Simulation summary

* gaseous TaI4⁻, triplet, anion of: tantalum tetraiodide: B2GP-PLYP-D3(BJ)//ωB97X-D3(BJ) (remark: the singlet is spin-contaminated, so the true gap is probably about twice this) singlet–triplet splitting ΔE$_{ST}$ (singlet minus triplet, no ZPE) 0.30 eV
* hydroxylated α-Al2O3(0001), with 15.3 bridging OH per nm², reaction O-H* + O-InMe2* → (O)2InMe* + CH4 (later ligand exchange; following O-H* + InMe3 → O-InMe2* + CH4; the grafted In is bonded to one O and one OH of the surface), 1.37 nm² cell: RPBE//r2SCAN+rVV10 (remark: r2SCAN+rVV10 missed its lab check on barriers) activation energy 1.13 eV, energy barrier of the reverse surface reaction, from adsorbed products 1.71 eV
* a-InGaZnO$_{4}$, O atom (bonded to 2 In, 1 Ga and 1 Zn; 3.08 Å from the defect) at an O vacancy holding two H (charge +2; as one H on metal and a hydroxyl; the missing O was bonded to 2 Ga and 1 Zn; nearest metals Ga at 1.8 Å, Ga at 1.9 Å, Zn at 2.5 Å, Zn at 3.9 Å and Ga at 3.9 Å): r2SCAN (remark: not checked against measurements; a learned potential made the glass; without the cell's charged background, about 0.2 eV higher per unit of positive charge; with the core hole its sign may differ) initial-state O 1s core-level binding energy shift relative to the O average in the defect-free film 0.42 eV, ΔE$_{B}$(O 1s, initial state) with respect to the same site in the defect-free cell 0.18 eV
* isolated neutral Mg–Bi atom pair, energies in the center-of-mass system, collision at zero impact parameter, lowest state found: scalar-relativistic MP2 (remark: not checked against measurements) distance of closest approach at 300 eV 0.818 Å, distance of closest approach at 1000 eV 0.571 Å, distance of closest approach at 3000 eV 0.3941 Å
* Ag2BiO3 (Pnna), r2SCAN structure, axes a < b < c: HSE06 (remark: its Fermi surface is small, so slight doping could change this greatly) v$_{F}$ (Fermi-surface average) 4.40 ×10⁵ m/s
* zinc sulfide (ZnS) (P6$_{3}$mc), 1/3[-1-123](11-22) slip, d = 1.22 Å between the atomic planes on either side of the cut: r2SCAN (remark: not checked against measurements) unstable stacking energy, atoms relaxed laterally as well as along the fault normal 1195 mJ/m², position of the unstable stacking fault as a fraction of the slip vector (normal and lateral relaxation) 0.71
* Zn(C2H5)2 adsorbate on the bare Cu(100) surface, molecular adsorbate, areal density 0.99 nm⁻²: r2SCAN+rVV10 (remark: this method missed its lab check) energy of adsorption, negative when adsorption is favorable -1.57 eV
* a-In–Ga–Zn–O with cation ratio In:Ga:Zn = 2:1:3, Zn atom (bonded to 4 O; to 5 O without the defect; 2.25 Å from the defect) at interstitial H (charge +1; as a hydroxyl; nearest metals Zn at 2.3 Å, Zn at 2.3 Å, Zn at 2.7 Å, Zn at 2.7 Å and Ga at 2.8 Å): r2SCAN (remark: such values missed their lab check; a learned potential made the glass) ⁶⁷Zn quadrupolar coupling constant C_Q 17.8 MHz, quadrupolar asymmetry parameter η$_{Q}$ 0.21
* bare W(110), inhibitor layer of ethanol (bound by EtOH → C2H5O* + ½ H2), 1.48 nm² cell, 0.7 molecules per nm²: r2SCAN+rVV10 projected vdW area of the molecules per unit surface area, overlaps counted once 0.12, diameter of the largest pinhole in the layer 10.1 Å, mean molecular height above the surface, measured to the topmost atom 4.6 Å
* gaseous c-C4H2F4, name: 3,3,4,4-tetrafluorocyclobutene: binary-encounter-Bethe (BEB) theory on Hartree-Fock orbitals with an ωB97M-V threshold (remark: not checked against measurements) total electron-impact ionization cross section at 100 eV 10.0 Å², total electron-impact ionization cross section at 200 eV 9.05 Å², total electron-impact ionization cross section at 500 eV 5.90 Å², total electron-impact ionization cross section at 1000 eV 3.74 Å²
* silicon (Si) (Fd-3m), (210)-oriented surface, 18.2 Å slab model cut between planes separated by 0.61 Å, positions optimized in a (1×1) cell, silicon site 2.24 Å deeper than the outermost atom: r2SCAN outward displacement from the ideal bulk position 0.06 Å, lateral displacement relative to the bulk-terminated position 0.06 Å, Bader effective charge Q -0.01 e, minimum Si-Si distance 2.349 Å
* elementary step CH$_{3}$CH* → CH$_{3}$C* + H* at the Co/Si-terminated (100) surface of CoSi: optB88-vdW//rev-vdW-DF2 (remark: the same calculation in rev-vdW-DF2 missed its lab check) forward activation barrier from the adsorbed reactant 0.68 eV
* clean TiN(100), reaction Ru(PhEt)(Et-chd) → Ru(PhEt)* + Et-chd* (Ru(PhEt)(Et-chd) = (1-ethyl-1,4-cyclohexadiene)(ethylbenzene)ruthenium) at a full inhibitor layer of pyridine (bound by pyridine → C5H4N* + ½ H2; 4.5 per nm²), less one molecule per cell,, lateral cell area 1.78 nm², under 10 Pa of gas: transition-state theory on optB88-vdW//r2SCAN+rVV10 (remark: not checked against measurements; from a constrained structure, not a true saddle; its electronic state is in doubt; the final products' energy is unknown; with estimated vibrations) log10 of the net rate per site in s⁻¹ at 150 °C, for this reaction in the absence of competing ones -44.1, log10 of the net rate per site in s⁻¹ at 250 °C, for this reaction in the absence of competing ones -36.0, log10 of the net rate per site in s⁻¹ at 350 °C, for this reaction in the absence of competing ones -30.4
* cubic indium oxide, H interstitial migration, path: the lowest for long-range travel, charge +1: HSE06 (remark: not checked against measurements) lowest principal value of the migration dipole tensor, P$_{saddle}$ − ⟨P$_{ground}$⟩ with the ground state averaged over its orientations (positive when it dilates the lattice) -1.5 eV, middle principal value of the elastic dipole difference between the transition state and the orientational average of the ground state, positive for expansion 1.4 eV, maximum eigenvalue of the elastic dipole difference P$_{saddle}$ − ⟨P$_{gs}$⟩, with ⟨ ⟩ the average over orientations (positive = expansive) 5.4 eV
* unsupported (001) nanosheet comprising 6 cationic layers of m-Hf$_{0.5}$Zr$_{0.5}$O$_{2}$ (P21/c), ordering: alternating Hf/Zr planes, biaxial strain: +3%, adsorbates: none: r2SCAN on r2SCAN+rVV10 geometries (remark: not checked against measurements) surface formation energy (mean of both faces, relative to the equally strained crystal) 1.7 J m⁻², total energy minus that of the strain-free bulk P21/c structure 563.8 meV per cation, parent-crystal energy at the film's strain, referenced to the bulk monoclinic P21/c phase at zero strain 70.8 meV per cation, size of the vacuum-level shift from one face to the other 0.02 eV
* alpha-quartz silica, Ag-on-Si substitution (Ag$_{\mathrm{Si}}$), lowest formation energy configuration for each q: DD-r2SCAN (remark: the supercell may bias an open shell's anisotropy; not checked against measurements) minimum principal component of the elastic dipole tensor for q = 0 (positive = expansive) -1.9 eV, middle principal value of the elastic dipole tensor P$_{ij}$ at q = 0 (positive = expands the crystal) 2.9 eV, largest principal value of the elastic dipole tensor in charge state 0 (positive for lattice expansion) 6.9 eV
* second intermediate in the aqueous cleavage of the Ge-Ge bond of Ge(GeH3)2F-GeH3 (a cluster model of germanium) by HF2⁻, 3 further explicit waters, etchant at 1 mol/L, associative path; at this point: with the bond broken and a new group on the center: B3LYP-D4/C-PCM Ge–Ge_LG distance (LG: leaving group) 4.247 Å
* interstitial H in amorphous Ga-Zn oxide (Ga:Zn = 5:1), mean over sites: HSE06 + transition-state theory with r2SCAN prefactors (remark: a learned potential made the glass; not checked against measurements) common logarithm of the proton jump frequency in s⁻¹ from one O to another over the lowest barrier, charge state +1, at 100 °C 4.7, common logarithm of the proton jump frequency in s⁻¹ from one O to another over the lowest barrier, charge state +1, at 250 °C 7.0, common logarithm of the proton jump frequency in s⁻¹ from one O to another over the lowest barrier, charge state +1, at 400 °C 8.4
* near-interface regular Zn–O bond, a-Al$_{2}$O$_{3}$ on a-In$_{3}$GaZn$_{2}$O$_{8}$, 0.6 Å into the amorphous In3GaZn2O8 from interface 2, total charge 0, reaction: Zn-O + H2 → Zn-H + H-O: HISS (remark: one path at one site in one model; may include a change elsewhere in the stack; the reactants have a lower arrangement; not checked against measurements) initial-state energy relative to the isolated neutral site and gas-phase H$_{2}$ 1.65 eV
* gaseous RhH(CO)4: PBE0-D3(BJ) shortest Rh–C(ligand) distance from the central Rh 1.938 Å, longest Rh-C bond length from the central atom to a ligand 1.959 Å, Rh-H coordination bond length, from central Rh to ligand H 1.581 Å, IAO charge on the central Rh 0.60 e, atoms-in-molecules (AIM) charge of the central Rh 0.47 e
* gaseous AlBr3(py), name: tribromo(pyridine)aluminium: ωB97M-V without VV10//ωB97X-D3(BJ) (remark: not checked against measurements) mean static electronic polarisability 22.3 Å3
* SiHN(CH$_{3}$)$_{2}$ adsorbed on Si-terminated t-WSi$_{2}$(112): rev-vdW-DF2 (remark: the surface itself rearranges) net Bader charge of the adsorbate -0.42 e, ΔΦ (after minus before adsorption) at one adsorbate per 1.24 nm² -0.75 eV, highest harmonic vibrational frequency of the adsorbate 3018 1/cm
* rhodium aluminide (RhAl) (Pm-3m), unsupported (100) film with a thickness of 0.45 nm, made, conduction along [010] at 300 K, 3 layers of atoms, each face ending in aluminum: PBEsol on rescaled r2SCAN geometries (remark: not checked against measurements; the relaxation wasn't fully converged; functionals differ widely on its moments) ballistic Landauer conductance per width 7.12 G₀/nm, ballistic Landauer conductance per cross-sectional area G/A 1.24 ×10¹⁵ S/m², per-area ballistic conductance ratio (G/A)/(G/A)_bulk 2.57, σ/σ$_{bulk}$ (same constant τ) 1.66, percentage of ballistic conductance carried by majority-spin electrons 53 %
* clean (10-10) face of GaN, reaction Si (adatom) + Ga (top layer) → Si (top layer) + Ga (adatom) (an adatom's exchange into the top layer), periodic surface cell, 1.32 nm²: RPBE//r2SCAN+rVV10 (remark: not checked against measurements) activation energy 0.80 eV, reverse activation barrier E$_{a}$(rev) 2.55 eV
* CH substituting for N in freestanding monolayer h-BN: r2SCAN+rVV10 (remark: not checked against measurements) formation energy when neutral (from graphite, H2 gas and N2 gas) 2.82 eV
* Re$_{2}$C (P6$_{3}$/mmc), after r2SCAN structural relaxation: PBEsol ρ₀λ product along a (constant mean free path approximation) 15.9 ×10⁻¹⁶ Ω m², ρλ along the c axis at constant λ 6.66 ×10⁻¹⁶ Ω m², ρλ (constant λ, from direction-averaged σ) 10.9 ×10⁻¹⁶ Ω m²
* the gas-phase ion-pair formation e⁻ + RhMeF2 → RhF2⁻ + CH3⁺ + e⁻: r2SCAN-D4//ωB97X-D3(BJ) (remark: not checked against measurements) 0 K thermochemical threshold energy 9.68 eV
* formation of cyclo[CH$_{2}$CH$_{2}$CH$_{2}$CHCH]* and H* from cyclo[CH$_{2}$CH$_{2}$CH$_{2}$CH$_{2}$CH]* on the Si termination of tetragonal MoSi$_{2}$(112): rev-vdW-DF2 (remark: the barrier may be too low, as DFT didn't follow the whole path) C-H bond length in the transition state (breaking bond) 2.12 Å, imaginary frequency of the transition state (magnitude, rigid slab) 69 1/cm, transition-state net Bader charge of the adsorbate -0.41 e, ZPE correction to E$_{a}$,fwd -0.19 eV
* (Al + Ta)-doped rutile TiO$_{2}$ (8-f.u. cell, Ti sites substituted with 1 Al and 1 Ta), most energetically favorable configuration examined, (110) film with -2% biaxial misfit strain, symmetry Cm, ideal rutile parent-cell axes a ≤ b, constant-strain monodomain response at 0 K: PBEsol (remark: the same calculation in r2SCAN+rVV10 missed its lab check; for one orientation of the dopants; the cell is polar, so this may be a frozen ferroelectric's response; undoped rutile TiO2 comes out much too soft) secant permittivity along the film normal between ±1 MV/cm 95.6, field-induced polarization perpendicular to the film at 1 MV/cm, for the stiffer field polarity 7.85 μC/cm2, out-of-plane W$_{st}$ at 1 MV/cm (stiffer field polarity) 3.89 J/cm³
* SiI$_{3}$ adsorbed on the Mo(111) surface: RPBE//rev-vdW-DF2 (remark: the same calculation in rev-vdW-DF2 missed its lab check; some starts fell apart, so it may be short-lived) formation energy taking HI(g), SiH$_{4}$(g) and H$_{2}$(g) as reference states -4.13 eV
* reaction in water with HCl and Sn(OH)$_{3}$(NHSn(OH)$_{3}$) as reactants and Sn(OH)$_{3}$(NH$_{2}$) and SnCl(OH)$_{3}$ as products, 1 M undissociated species in pure water, implicit solvent only: PBE0-D3(BJ)/SMD//B3LYP-D4 (remark: checked against only a few measurements) free-energy change ΔG from reactants to products at 25 °C -76.2 kJ/mol
* unsupported (111) nanosheet comprising 4 cationic layers of m-HfO$_{2}$ (P21/c), clean surface: r2SCAN+rVV10 (remark: not checked against measurements; the k-mesh can miss a band edge) χ (bulk CBM, two-surface average) 2.82 eV